compound & space group & system & theory & remark & Si-29 contact hyperfine constant [MHz] & ²⁹Si anisotropic hyperfine parameter b (with A∥ = a + 2b) [MHz] \\
\hline
4H-SiC & P63mc & Ru on Si's site, 4H polytype, charge +1, spin 1/2, on the hexagonal site of Si, about C1 symmetry, nucleus: Si with 4 C at 1.87 to 1.90 Å, 3.11 Å from the atom with the most spin & hybrid DFT (HSE06) & sensitive to the k-mesh; rough, as it's sensitive to the k-mesh; the isotropic part lacks core polarization & -15.3 & -2.35 \\
beta-Si₃N₄ & - & Tc_Si center, charge -2, spin 1/2, about C1 symmetry, nucleus: Si with 4 N at 1.65 to 1.76 Å, 3.03 Å from the atom with the most spin & DD-PBE0 on HSE06 geometries & the isotropic part lacks core polarization & -34.4 & -1.34 \\
diamond cubic Si & - & Te_Si–Te_Si complex, charge +1, spin 1/2, about C3v symmetry, nucleus: Si with 4 Si at 2.35 to 2.36 Å, 5.73 Å from the atom with the most spin, mean of 6 alike & PBEsol on HSE06 geometries & probably depends on the cell's size; the isotropic part lacks core polarization & -17.2 & -0.24 \\
zircon-type HfSiO₄ & - & Sc_Hf center, charge +1, spin 1, about C1 symmetry, nucleus: Si with 4 O at 1.60 to 1.71 Å, 1.71 Å from the atom with the most spin & hybrid DFT (HSE06) & a lower, rearranged state exists; the isotropic part lacks core polarization & 13.8 & 0.54 \\
α-quartz SiO₂ & - & N_O–Liᵢ complex, charge +1, spin 1/2, about C1 symmetry, nucleus: Si with 3 O at 1.59 to 1.64 Å, 1 N at 1.72 Å and 1 Li at 2.58 Å, 1.72 Å from the atom with the most spin & DD-PBE0 on HSE06 geometries & the isotropic part lacks core polarization & 38.7 & -0.69 \\
zircon (ZrSiO₄) & - & V_O–V_Si complex, charge -3, spin 1/2, about Cs symmetry, nucleus: Si with 4 O at 1.63 to 1.64 Å, 2.93 Å from the atom with the most spin & hybrid DFT (HSE06) & the isotropic part lacks core polarization & -39.6 & -0.59 \\
Si₂N₂O & Cmc2₁, #36 & Mn_Si center, charge -1, spin 2, about C1 symmetry, nucleus: Si with 1 O at 1.64 Å and 3 N at 1.68 to 1.74 Å, 3.0 Å from the atom with the most spin & r2SCAN on HSE06 geometries & the isotropic part lacks core polarization & -4.47 & -0.58 \\